Relaxed structures from a DFT study of HiPr-amd adsorbed on Al-terminated Ni2Al3(10-11)

They can include metastable forms and reference structures, such as a clean host or a free molecule. Learned potentials proposed many of the starting structures, and made any amorphous part.

A slab (Al96C8H18N2Ni48), relaxed in rev-vdW-DF2 with the first 80 atoms held:
172
Lattice="14.4624 0 0 -5.5086 13.3723 0 0 0 27.5" pbc="T T F"
Al 3.022 0.398 6
Al 11.372 2.069 6
Al 5.26 3.741 6
Al -0.852 5.412 6
Al 7.498 7.084 6
Al 1.386 8.755 6
Al 9.737 10.427 6
Al 3.625 12.099 6
Al 5.679 1.039 6.108
Al 8.526 1.554 6.054
Al -0.432 2.711 6.108
Al 2.414 3.226 6.054
Al 7.918 4.382 6.108
Al 10.764 4.897 6.054
Al 1.806 6.054 6.108
Al 4.652 6.569 6.054
Al 10.156 7.725 6.108
Al -1.46 8.24 6.054
Al 4.044 9.397 6.108
Al 6.891 9.912 6.054
Al -2.068 11.068 6.108
Al 0.779 11.583 6.054
Al 6.283 12.74 6.108
Al -5.333 13.255 6.054
Ni 1.365 1.507 7.418
Ni 9.716 3.178 7.418
Ni 3.604 4.85 7.418
Ni -2.508 6.521 7.418
Ni 5.842 8.193 7.418
Ni -0.27 9.864 7.418
Ni 8.081 11.536 7.418
Ni 1.969 13.207 7.418
Ni 10.133 0.478 7.528
Ni 4.022 2.149 7.528
Ni 12.372 3.821 7.528
Ni 6.26 5.492 7.528
Ni 0.148 7.164 7.528
Ni 8.498 8.835 7.528
Ni 2.386 10.507 7.528
Ni -3.725 12.178 7.528
Al 5.819 0.945 8.839
Al -0.292 2.617 8.839
Al 8.058 4.288 8.839
Al 1.946 5.96 8.839
Al 10.296 7.631 8.839
Al 4.184 9.303 8.839
Al -1.928 10.974 8.839
Al 6.423 12.646 8.839
Al 2.973 0.43 8.892
Al 8.477 1.587 8.946
Al 11.324 2.102 8.892
Al 2.365 3.258 8.946
Al 5.212 3.773 8.892
Al 10.716 4.929 8.946
Al -0.9 5.445 8.892
Al 4.604 6.601 8.946
Al 7.45 7.116 8.892
Al -1.508 8.273 8.946
Al 1.338 8.788 8.892
Al 6.843 9.944 8.946
Al 9.689 10.459 8.892
Al 0.73 11.616 8.946
Al 3.577 12.131 8.892
Al -5.381 13.287 8.946
Ni 10.275 0.383 10.257
Ni 4.163 2.054 10.257
Ni 12.514 3.726 10.257
Ni 6.402 5.397 10.257
Ni 0.29 7.069 10.257
Ni 8.64 8.74 10.257
Ni 2.529 10.412 10.257
Ni -3.583 12.083 10.257
Ni 12.932 1.025 10.366
Ni 6.82 2.696 10.366
Ni 0.708 4.368 10.366
Ni 9.058 6.04 10.366
Ni 2.946 7.711 10.366
Ni -3.166 9.383 10.366
Ni 5.185 11.054 10.366
Ni -0.927 12.726 10.366
Al 8.602 1.493 11.647
Al 2.5 3.169 11.644
Al 10.854 4.84 11.631
Al 0.855 11.528 11.641
Al 5.788 0.962 11.718
Al -0.31 2.635 11.712
Al 8.036 4.296 11.697
Al 1.924 5.978 11.728
Al 4.745 6.519 11.654
Al 10.263 7.654 11.719
Al -1.373 8.181 11.655
Al 4.177 9.302 11.7
Al 6.98 9.857 11.674
Al -1.956 10.99 11.723
Al 6.397 12.671 11.712
Al -5.255 13.193 11.655
Al 2.936 0.45 11.785
Al 11.281 2.128 11.763
Al 5.181 3.798 11.787
Al -0.921 5.46 11.77
Al 7.413 7.145 11.784
Al 1.308 8.813 11.772
Al 9.643 10.488 11.78
Al 3.525 12.158 11.775
Ni 13.095 0.936 13.16
Ni 6.987 2.591 13.2
Ni 0.907 4.237 13.207
Ni 9.239 5.929 13.159
Ni -2.544 6.542 13.249
Ni 3.13 7.581 13.208
Ni -3.024 9.253 13.222
Ni 5.31 10.977 13.157
Ni -0.756 12.592 13.216
Ni 1.275 1.543 13.294
Ni 9.621 3.229 13.255
Ni 3.545 4.907 13.29
Ni 5.798 8.277 13.325
Ni -0.345 9.912 13.265
Ni 7.976 11.575 13.269
Ni 1.867 13.273 13.281
Al 8.756 1.407 14.439
Al 2.713 3.014 14.417
Al 7.839 4.484 14.436
Al 11.036 4.702 14.398
Al 4.984 6.396 14.43
Al 3.921 9.476 14.418
Al 1.077 11.376 14.416
Al 2.998 0.326 14.505
Al 5.574 1.093 14.468
Al 11.371 2.054 14.47
Al -0.507 2.756 14.473
Al 5.29 3.732 14.518
Al -0.798 5.411 14.489
Al 1.783 6.066 14.504
Al 7.61 7.189 14.525
Al 10.244 7.648 14.488
Al -1.237 8.091 14.463
Al 1.376 8.695 14.481
Al 9.709 10.387 14.509
Al -2.127 11.069 14.494
Al 3.651 12.137 14.497
Al 6.243 12.804 14.478
Al -5.149 13.076 14.46
Al 6.901 9.911 14.576
N 8.985 7.907 15.992
C 9.004 9.377 16.281
H 9.149 5.917 16.436
H 7.827 11.005 16.423
N 7.61 9.993 16.477
H 11.382 7.032 17.01
H 5.644 8.164 17.04
C 9.191 6.838 17.054
H 4.806 9.737 17.081
H -3.522 9.476 17.255
C 9.904 9.794 17.439
H 9.917 10.894 17.516
H 7.086 6.681 17.611
C 5.534 9.097 17.61
C 10.572 6.811 17.725
C 6.86 9.823 17.786
H 6.044 11.84 17.755
H 10.753 5.796 18.112
C 8.078 6.679 18.085
H 7.508 9.231 18.444
H 9.595 9.391 18.42
C 6.651 11.199 18.417
H 8.198 5.707 18.589
H 10.657 7.508 18.568
H 5.106 8.852 18.594
H 7.609 11.705 18.61
H 8.111 7.453 18.864
H 6.116 11.103 19.373

A slab (Al96C8H18N2Ni48), relaxed in rev-vdW-DF2 with the first 80 atoms held:
172
Lattice="14.4624 0 0 -5.5086 13.3723 0 0 0 27.5" pbc="T T F"
Al 3.022 0.398 6
Al 11.372 2.069 6
Al 5.26 3.741 6
Al -0.852 5.412 6
Al 7.498 7.084 6
Al 1.386 8.755 6
Al 9.737 10.427 6
Al 3.625 12.099 6
Al 5.679 1.039 6.108
Al 8.526 1.554 6.054
Al -0.432 2.711 6.108
Al 2.414 3.226 6.054
Al 7.918 4.382 6.108
Al 10.764 4.897 6.054
Al 1.806 6.054 6.108
Al 4.652 6.569 6.054
Al 10.156 7.725 6.108
Al -1.46 8.24 6.054
Al 4.044 9.397 6.108
Al 6.891 9.912 6.054
Al -2.068 11.068 6.108
Al 0.779 11.583 6.054
Al 6.283 12.74 6.108
Al -5.333 13.255 6.054
Ni 1.365 1.507 7.418
Ni 9.716 3.178 7.418
Ni 3.604 4.85 7.418
Ni -2.508 6.521 7.418
Ni 5.842 8.193 7.418
Ni -0.27 9.864 7.418
Ni 8.081 11.536 7.418
Ni 1.969 13.207 7.418
Ni 10.133 0.478 7.528
Ni 4.022 2.149 7.528
Ni 12.372 3.821 7.528
Ni 6.26 5.492 7.528
Ni 0.148 7.164 7.528
Ni 8.498 8.835 7.528
Ni 2.386 10.507 7.528
Ni -3.725 12.178 7.528
Al 5.819 0.945 8.839
Al -0.292 2.617 8.839
Al 8.058 4.288 8.839
Al 1.946 5.96 8.839
Al 10.296 7.631 8.839
Al 4.184 9.303 8.839
Al -1.928 10.974 8.839
Al 6.423 12.646 8.839
Al 2.973 0.43 8.892
Al 8.477 1.587 8.946
Al 11.324 2.102 8.892
Al 2.365 3.258 8.946
Al 5.212 3.773 8.892
Al 10.716 4.929 8.946
Al -0.9 5.445 8.892
Al 4.604 6.601 8.946
Al 7.45 7.116 8.892
Al -1.508 8.273 8.946
Al 1.338 8.788 8.892
Al 6.843 9.944 8.946
Al 9.689 10.459 8.892
Al 0.73 11.616 8.946
Al 3.577 12.131 8.892
Al -5.381 13.287 8.946
Ni 10.275 0.383 10.257
Ni 4.163 2.054 10.257
Ni 12.514 3.726 10.257
Ni 6.402 5.397 10.257
Ni 0.29 7.069 10.257
Ni 8.64 8.74 10.257
Ni 2.529 10.412 10.257
Ni -3.583 12.083 10.257
Ni 12.932 1.025 10.366
Ni 6.82 2.696 10.366
Ni 0.708 4.368 10.366
Ni 9.058 6.04 10.366
Ni 2.946 7.711 10.366
Ni -3.166 9.383 10.366
Ni 5.185 11.054 10.366
Ni -0.927 12.726 10.366
Al 8.608 1.507 11.645
Al 2.491 3.185 11.649
Al 10.831 4.833 11.638
Al -1.386 8.188 11.647
Al 6.96 9.865 11.624
Al 5.808 0.948 11.702
Al -0.312 2.645 11.732
Al 1.904 5.981 11.733
Al 4.759 6.499 11.697
Al 10.275 7.641 11.694
Al 4.164 9.341 11.718
Al -1.966 11.002 11.746
Al 0.854 11.521 11.664
Al 6.385 12.663 11.737
Al -5.244 13.195 11.656
Al 2.946 0.46 11.784
Al 11.296 2.12 11.774
Al 5.159 3.785 11.764
Al 7.999 4.324 11.753
Al -0.96 5.466 11.76
Al 7.416 7.162 11.751
Al 1.286 8.812 11.765
Al 9.654 10.474 11.785
Al 3.534 12.172 11.762
Ni 3.094 7.643 13.063
Ni 13.11 0.915 13.182
Ni 6.995 2.589 13.198
Ni 9.216 5.904 13.196
Ni -2.641 6.582 13.25
Ni -2.994 9.255 13.218
Ni -0.732 12.602 13.247
Ni 1.298 1.567 13.293
Ni 9.659 3.208 13.259
Ni 0.906 4.245 13.26
Ni 3.538 4.942 13.286
Ni 5.738 8.226 13.257
Ni -0.343 9.902 13.276
Ni 5.39 10.917 13.254
Ni 8.008 11.583 13.281
Ni 1.864 13.267 13.285
Al 7.295 9.588 14.314
Al 5.527 1.193 14.428
Al 8.774 1.377 14.436
Al 2.818 3.012 14.392
Al 5.392 3.967 14.443
Al 11.039 4.716 14.42
Al -0.837 5.43 14.439
Al 7.326 6.855 14.415
Al 9.935 7.812 14.415
Al -1.191 8.034 14.406
Al 1.107 11.336 14.449
Al 3.654 12.099 14.443
Al 3.004 0.322 14.497
Al 11.396 2.037 14.489
Al -0.497 2.758 14.498
Al 1.818 6.067 14.546
Al 1.445 8.662 14.507
Al 9.81 10.48 14.504
Al -2.062 11.058 14.53
Al 6.251 12.772 14.504
Al -5.123 13.117 14.461
Al 8.005 4.316 14.584
Al 4.062 9.404 14.572
Al 4.59 6.622 14.686
N 2.08 7.213 16.132
C 3.553 7.301 16.412
N 3.858 8.828 16.57
H 0.128 7.268 16.736
H 6.551 9.887 16.729
H 2.936 9.242 16.766
H 6.485 8.144 17.117
H 1.031 4.964 17.246
H 4.614 11.413 17.209
C 1.097 7.147 17.262
H 3.762 5.418 17.409
C 6.206 9.146 17.472
C 4.01 6.472 17.609
H 5.104 6.518 17.72
H 1.09 9.282 17.732
C 4.713 9.295 17.719
C 0.992 5.791 17.974
C 4.357 10.743 18.045
C 1.183 8.312 18.251
H 3.284 10.861 18.262
H 6.758 9.348 18.403
H 0.018 5.728 18.484
H 3.56 6.742 18.578
H 4.444 8.674 18.59
H 1.773 5.625 18.726
H 2.113 8.312 18.838
H 4.921 11.075 18.929
H 0.348 8.248 18.965

A slab (Al96C8H18N2Ni48), relaxed in rev-vdW-DF2 with the first 80 atoms held:
172
Lattice="14.4624 0 0 -5.5086 13.3723 0 0 0 27.5" pbc="T T F"
Al 3.022 0.398 6
Al 11.372 2.069 6
Al 5.26 3.741 6
Al -0.852 5.412 6
Al 7.498 7.084 6
Al 1.386 8.755 6
Al 9.737 10.427 6
Al 3.625 12.099 6
Al 5.679 1.039 6.108
Al 8.526 1.554 6.054
Al -0.432 2.711 6.108
Al 2.414 3.226 6.054
Al 7.918 4.382 6.108
Al 10.764 4.897 6.054
Al 1.806 6.054 6.108
Al 4.652 6.569 6.054
Al 10.156 7.725 6.108
Al -1.46 8.24 6.054
Al 4.044 9.397 6.108
Al 6.891 9.912 6.054
Al -2.068 11.068 6.108
Al 0.779 11.583 6.054
Al 6.283 12.74 6.108
Al -5.333 13.255 6.054
Ni 1.365 1.507 7.418
Ni 9.716 3.178 7.418
Ni 3.604 4.85 7.418
Ni -2.508 6.521 7.418
Ni 5.842 8.193 7.418
Ni -0.27 9.864 7.418
Ni 8.081 11.536 7.418
Ni 1.969 13.207 7.418
Ni 10.133 0.478 7.528
Ni 4.022 2.149 7.528
Ni 12.372 3.821 7.528
Ni 6.26 5.492 7.528
Ni 0.148 7.164 7.528
Ni 8.498 8.835 7.528
Ni 2.386 10.507 7.528
Ni -3.725 12.178 7.528
Al 5.819 0.945 8.839
Al -0.292 2.617 8.839
Al 8.058 4.288 8.839
Al 1.946 5.96 8.839
Al 10.296 7.631 8.839
Al 4.184 9.303 8.839
Al -1.928 10.974 8.839
Al 6.423 12.646 8.839
Al 2.973 0.43 8.892
Al 8.477 1.587 8.946
Al 11.324 2.102 8.892
Al 2.365 3.258 8.946
Al 5.212 3.773 8.892
Al 10.716 4.929 8.946
Al -0.9 5.445 8.892
Al 4.604 6.601 8.946
Al 7.45 7.116 8.892
Al -1.508 8.273 8.946
Al 1.338 8.788 8.892
Al 6.843 9.944 8.946
Al 9.689 10.459 8.892
Al 0.73 11.616 8.946
Al 3.577 12.131 8.892
Al -5.381 13.287 8.946
Ni 10.275 0.383 10.257
Ni 4.163 2.054 10.257
Ni 12.514 3.726 10.257
Ni 6.402 5.397 10.257
Ni 0.29 7.069 10.257
Ni 8.64 8.74 10.257
Ni 2.529 10.412 10.257
Ni -3.583 12.083 10.257
Ni 12.932 1.025 10.366
Ni 6.82 2.696 10.366
Ni 0.708 4.368 10.366
Ni 9.058 6.04 10.366
Ni 2.946 7.711 10.366
Ni -3.166 9.383 10.366
Ni 5.185 11.054 10.366
Ni -0.927 12.726 10.366
Al 8.615 1.506 11.632
Al 10.848 4.843 11.646
Al 4.731 6.515 11.636
Al -1.385 8.187 11.646
Al 6.978 9.852 11.642
Al 5.789 0.978 11.729
Al -0.321 2.626 11.743
Al 2.492 3.155 11.665
Al 8.047 4.3 11.703
Al 1.925 5.98 11.711
Al 10.251 7.664 11.743
Al 4.141 9.316 11.724
Al -1.941 10.985 11.703
Al 0.873 11.529 11.665
Al 6.421 12.652 11.677
Al -5.251 13.198 11.665
Al 2.926 0.446 11.789
Al 11.29 2.126 11.784
Al 5.178 3.801 11.78
Al -0.94 5.471 11.764
Al 7.415 7.136 11.776
Al 1.3 8.808 11.768
Al 9.655 10.498 11.801
Al 3.548 12.161 11.753
Ni 5.322 10.938 13.135
Ni 13.109 0.899 13.227
Ni 7.02 2.58 13.194
Ni 0.855 4.273 13.165
Ni 9.233 5.932 13.194
Ni 3.146 7.576 13.223
Ni -3.01 9.289 13.228
Ni 7.981 11.598 13.247
Ni -0.777 12.646 13.184
Ni 1.924 13.251 13.217
Ni 9.629 3.244 13.286
Ni 3.518 4.911 13.273
Ni -2.581 6.574 13.254
Ni 5.767 8.232 13.264
Ni -0.327 9.918 13.27
Ni 1.291 1.507 13.351
Al 8.849 1.331 14.4
Al 7.766 4.484 14.432
Al 10.996 4.753 14.443
Al 5.024 6.309 14.395
Al -1.174 8.056 14.418
Al 7.043 9.811 14.43
Al -2.078 11.093 14.425
Al 6.137 12.799 14.385
Al 5.776 1.011 14.515
Al 11.419 2.106 14.5
Al -0.452 2.733 14.524
Al 2.551 3.153 14.466
Al 5.198 3.594 14.485
Al -0.857 5.379 14.477
Al 1.712 6.121 14.464
Al 7.584 7.166 14.489
Al 10.182 7.721 14.547
Al 1.452 8.807 14.475
Al 4.048 9.4 14.512
Al 0.941 11.5 14.502
Al 3.584 12.006 14.46
Al -5.084 13.021 14.505
Al 3.147 0.576 14.566
Al 9.635 10.329 14.577
N -4.417 11.738 16.014
C -2.934 11.705 16.22
H -1.315 12.894 16.421
N -2.332 13.086 16.466
H 7.174 12.109 16.723
H 13.66 0.227 16.813
H -2.744 9.696 17.021
H 8.096 9.899 17.145
H 2.272 2.361 17.187
H 0.984 1.146 17.299
C -2.457 10.724 17.295
C 9.248 11.742 17.315
C 7.989 12.609 17.273
H -1.356 10.747 17.35
H 4.69 1.734 17.546
C 2.986 0.406 17.804
C 1.917 1.49 17.761
H 9.703 9.648 17.846
C 8.857 10.344 17.806
H -4.555 12.191 18.071
C 4.324 0.981 18.262
H -2.844 10.914 18.312
H 7.626 12.785 18.299
H 5.09 0.195 18.359
H -2.822 13.004 18.528
H 1.691 1.83 18.783
H 8.422 10.416 18.816
H 4.21 1.467 19.242

A slab (Al96C8H18N2Ni48), relaxed in rev-vdW-DF2 with the first 80 atoms held:
172
Lattice="14.4624 0 0 -5.5086 13.3723 0 0 0 27.5" pbc="T T F"
Al 3.022 0.398 6
Al 11.372 2.069 6
Al 5.26 3.741 6
Al -0.852 5.412 6
Al 7.498 7.084 6
Al 1.386 8.755 6
Al 9.737 10.427 6
Al 3.625 12.099 6
Al 5.679 1.039 6.108
Al 8.526 1.554 6.054
Al -0.432 2.711 6.108
Al 2.414 3.226 6.054
Al 7.918 4.382 6.108
Al 10.764 4.897 6.054
Al 1.806 6.054 6.108
Al 4.652 6.569 6.054
Al 10.156 7.725 6.108
Al -1.46 8.24 6.054
Al 4.044 9.397 6.108
Al 6.891 9.912 6.054
Al -2.068 11.068 6.108
Al 0.779 11.583 6.054
Al 6.283 12.74 6.108
Al -5.333 13.255 6.054
Ni 1.365 1.507 7.418
Ni 9.716 3.178 7.418
Ni 3.604 4.85 7.418
Ni -2.508 6.521 7.418
Ni 5.842 8.193 7.418
Ni -0.27 9.864 7.418
Ni 8.081 11.536 7.418
Ni 1.969 13.207 7.418
Ni 10.133 0.478 7.528
Ni 4.022 2.149 7.528
Ni 12.372 3.821 7.528
Ni 6.26 5.492 7.528
Ni 0.148 7.164 7.528
Ni 8.498 8.835 7.528
Ni 2.386 10.507 7.528
Ni -3.725 12.178 7.528
Al 5.819 0.945 8.839
Al -0.292 2.617 8.839
Al 8.058 4.288 8.839
Al 1.946 5.96 8.839
Al 10.296 7.631 8.839
Al 4.184 9.303 8.839
Al -1.928 10.974 8.839
Al 6.423 12.646 8.839
Al 2.973 0.43 8.892
Al 8.477 1.587 8.946
Al 11.324 2.102 8.892
Al 2.365 3.258 8.946
Al 5.212 3.773 8.892
Al 10.716 4.929 8.946
Al -0.9 5.445 8.892
Al 4.604 6.601 8.946
Al 7.45 7.116 8.892
Al -1.508 8.273 8.946
Al 1.338 8.788 8.892
Al 6.843 9.944 8.946
Al 9.689 10.459 8.892
Al 0.73 11.616 8.946
Al 3.577 12.131 8.892
Al -5.381 13.287 8.946
Ni 10.275 0.383 10.257
Ni 4.163 2.054 10.257
Ni 12.514 3.726 10.257
Ni 6.402 5.397 10.257
Ni 0.29 7.069 10.257
Ni 8.64 8.74 10.257
Ni 2.529 10.412 10.257
Ni -3.583 12.083 10.257
Ni 12.932 1.025 10.366
Ni 6.82 2.696 10.366
Ni 0.708 4.368 10.366
Ni 9.058 6.04 10.366
Ni 2.946 7.711 10.366
Ni -3.166 9.383 10.366
Ni 5.185 11.054 10.366
Ni -0.927 12.726 10.366
Al 4.728 6.513 11.647
Al -1.381 8.186 11.641
Al 6.967 9.853 11.642
Al 0.868 11.528 11.644
Al -5.24 13.189 11.629
Al 5.803 0.961 11.721
Al 8.619 1.51 11.661
Al -0.329 2.643 11.725
Al 2.494 3.167 11.656
Al 8.032 4.298 11.727
Al 10.857 4.844 11.684
Al 1.916 5.971 11.719
Al 10.293 7.641 11.681
Al 4.153 9.322 11.719
Al -1.952 10.997 11.723
Al 6.402 12.65 11.698
Al 2.956 0.446 11.769
Al 11.283 2.134 11.767
Al 5.172 3.799 11.768
Al -0.946 5.479 11.786
Al 7.399 7.149 11.771
Al 1.303 8.807 11.787
Al 9.65 10.476 11.771
Al 3.548 12.157 11.79
Ni 13.116 0.906 13.142
Ni 1.338 1.522 13.244
Ni 6.997 2.574 13.201
Ni 0.84 4.234 13.243
Ni 9.169 5.957 13.151
Ni 3.102 7.586 13.208
Ni -2.988 9.286 13.181
Ni 5.365 10.942 13.21
Ni -0.724 12.597 13.204
Ni 9.695 3.285 13.341
Ni 3.511 4.902 13.268
Ni -2.622 6.574 13.278
Ni 5.736 8.255 13.278
Ni -0.345 9.91 13.283
Ni 7.994 11.575 13.252
Ni 1.917 13.282 13.302
Al 4.883 6.395 14.436
Al 10.036 7.821 14.389
Al -1.208 8.032 14.408
Al 7.176 9.719 14.42
Al 1.082 11.391 14.42
Al 6.227 12.83 14.439
Al -5.087 13.076 14.405
Al 3.062 0.369 14.489
Al 5.631 1.076 14.487
Al 8.852 1.414 14.45
Al 11.497 2.165 14.474
Al -0.321 2.597 14.504
Al 2.66 3.059 14.457
Al 5.268 3.727 14.474
Al 7.844 4.41 14.492
Al -0.94 5.335 14.527
Al 1.695 6.08 14.478
Al 7.469 7.053 14.492
Al 1.39 8.723 14.516
Al 3.953 9.456 14.472
Al 9.772 10.451 14.48
Al -2.105 11.098 14.494
Al 3.67 12.11 14.517
Al 10.762 4.972 14.63
N 12.863 2.833 15.977
C -1.636 4.295 16.284
H 12.761 0.858 16.541
N 11.33 4.652 16.564
H 10.887 3.746 16.772
H 10.529 7.447 16.877
H 0.651 1.722 17.056
C 12.923 1.809 17.09
H 0.312 4.383 17.169
H -2.194 7.189 17.166
H 8.856 5.602 17.274
C -0.71 4.7 17.426
H -0.676 5.792 17.544
H 10.797 1.85 17.6
C 11.263 6.989 17.564
C -0.178 1.655 17.781
C 10.98 5.506 17.755
C 11.78 1.907 18.1
C 9.511 5.271 18.097
H -0.124 0.656 18.241
H 9.303 4.207 18.295
H -0.96 4.26 18.406
H 11.166 7.506 18.53
H -0.001 2.396 18.571
H 11.592 5.141 18.597
H 11.827 2.823 18.708
H 11.833 1.052 18.792
H 9.239 5.843 18.996
